1. wurtzite AlN (P63mc), O on N's site next to S on N's site, charge 0, atom: Al with 1 O at 1.88 Å, 2 N at 1.93 to 1.94 Å, 1 S at 2.37 Å and 1 Al at 2.54 Å, 1.9 Å from the defect: PBEsol ΔSCF on r2SCAN geometries (remark: such values missed their lab check, which had only other elements) EB(Al 2p) − EB(Al 2p, perfect crystal) -0.58 eV
2. alpha-alumina (R-3c), O–O defect pair (O_i–O_i), charge 0, atom: Al with 6 O at 1.80 to 2.10 Å, 1.8 Å from the defect: PBEsol ΔSCF on r2SCAN geometries (remark: such values missed their lab check, which had only other elements) EB(Al 2p) − EB(Al 2p, perfect crystal) -0.41 eV
3. Al2O3 on SiO2 (both amorphous), Al atom (bonded to 4 O at 1.71 to 1.82 Å; 2.8 Å from the defect's centre; 3.0 Å into the amorphous Al2O3 from the interface) at an O vacancy with added H (charge +1; 0.3 Å into the amorphous Al2O3 from the interface) in a stack: PBEsol ΔSCF on HSE06 geometries (remark: atoms' shifts narrowly missed their lab check; one small model of the interface; includes a wider rearrangement of the stack; the frozen core made Al's shifts 12% off in test molecules) Al 2p core-level shift (CLS) referenced to the same atom in the defect-free cell 1.26 eV, Al 2p core-level shift in the initial-state approximation, with respect to the same atom in the absence of the defect 1.32 eV, final-state component of the Al 2p CLS vs. the same atom in the defect-free cell -0.06 eV